Calculated properties

compound  symmetry  case  functional  result
HfZrO₄ (HZO)  P4̄m2, #115  neutral vacancy on the Hf sublattice, 24-atom cell  DFT-PBEsol  total spin moment ms of the cell 4 μ_B
Cu₂GaAlO₄  P3̄m1, #164  neutral vacancy on the Ga sublattice, 32-atom cell  AM05  total spin moment ms of the cell 3 μ_B; largest single-site spin moment (m_max) 0.277 μ_B